Simulation summary

Formula; Symmetry; Functional; ΔH_mix relative to RbCN (Pmmn) and CsCN (Pmmn) [meV atom⁻¹]
Cs3RbC4N4; Fmm2, No. 42; HSE06; 1.231